Calculated properties

crystal; space group; system; functional; remark; density of states within about 0.4 eV of the Fermi level [states/eV per atom]
Ca3PtZn8; R-3m, #166; In_{Zn} center (6-fold site), 1 in every 32 substituted; r2SCAN+SOC; -; 0.390
Ti2InN; P63/mmc; Hf substituting for In, 12.5% Hf; PBEsol; -; 0.599
A15 Ta3Sn; -; -; HISS; -; 0.716
NiAs-type SnCu; -; Ag_{Cu} center, 1 in every 16 substituted; HSE06; doubtful; 0.253